With r²SCAN on r²SCAN+rVV10 geometries, we obtain for a slab model of the orthorhombic Pca21 ZrO2 (001) surface (free-standing, 6 cation layers) (polarization axis c, 1×2 in-plane supercell with 2 H⁺ bound to the negatively poled face and 2 OH⁻ to the positively poled face, 1 Hf replacing Zr per 53 Å² in the latter's outermost cation layer) (remark: not checked against measurements) a solution energy (taking up monoclinic HfO2 and giving off monoclinic ZrO2) of 0.021 eV per Hf.